Computed values

Crystal & Symmetry & System & Method & Remark & Result \\
\hline
Cs2SnCl4Br2 & C2/m & - & hybrid DFT (HSE06) & - & calculated band gap 3.36 eV \\
HfZrPtN & P$\bar{6}$m2 & - & r2SCAN-L & - & density of states within about 0.2 eV of the Fermi level 0.750 states/eV per atom \\
KNaIn$_{2}$IBr$_{3}$ & Pm & - & PET-OMAD-S (machine-learned potential) & - & volume 34.3 Å³/atom \\
Y$_{2}$AlN$_{3}$ & Immm & (010) biaxial strain, ε$_{∥}$ = +2.4%, ε$_{⊥}$ = 0 & DFT-PBEsol & without LO-TO splitting & highest zone-center phonon frequency 540 cm-1 \\
TiMoGeC3 & P3m1 & +0.8% biaxial strain in the (0001) plane & LAK & - & calculated band gap 0.00 eV \\
CrMo$_{2}$Co$_{6}$Zn$_{3}$ & Cmmm & - & SevenNet-l3i5 (machine-learned potential) & - & lowest optical phonon at the zone centre (negative if imaginary) 85.00 cm⁻¹ \\
Na$_{2}$InGaH$_{4}$ & Amm2 & uniaxial [001] strain of +2.4% & PET-OMat-S (machine-learned potential) & without LO-TO splitting & highest zone-center phonon frequency 1580 cm-1 \\
ordered Ga$_{0.5}$Al$_{0.5}$S & P$\bar{6}$m2 & - & DFT (r2SCAN) & doubtful: it includes the strain energy of another functional's geometry & formation energy -0.92 eV/atom \\
CaB$_{2}$SiO$_{6}$ & R$\bar{3}$ & - & TM & - & formation energy -2.76 eV/atom \\
CsHF & C2/m & - & hybrid DFT (HSE06) & - & calculated band gap 7.24 eV \\
InCu$_{2}$Sn$_{4}$ & R$\bar{3}$m & -1% (11$\bar{2}$0) biaxial strain & optB86b-vdW & - & calculated band gap 0.00 eV \\
TaNb$_{5}$S$_{6}$ & P$\bar{3}$1m & +1% (0001) biaxial strain & DFT-PBEsol & - & volume 15.3 Å³/atom \\
α-tin monosulfide & - & +3% (001) biaxial strain & DFT-PBEsol & without LO-TO splitting & highest zone-center phonon frequency 275 cm-1 \\
Zr$_{2}$VCN & C2 & - & DFT (r2SCAN) & - & calculated band gap 0.00 eV \\
Pb$_{2}$CdSnSe$_{4}$ & P2/m & - & hybrid DFT (HSE06) & - & formation energy -0.54 eV/atom \\
Mg$_{2}$AsH & R$\bar{3}$m & - & PBEsol on HSE06 bands+SOC & - & electron mobility at 300 K (mean over directions) 105.7 cm²/(V s); electron mobility at 300 K (in the basal plane) 110.5 cm²/(V s); electron mobility at 300 K (along c) 96.00 cm²/(V s); hole mobility at 300 K (mean over directions) 56.75 cm²/(V s); hole mobility at 300 K (in the basal plane) 85.08 cm²/(V s); hole mobility at 300 K (along c) 0.095 cm²/(V s) \\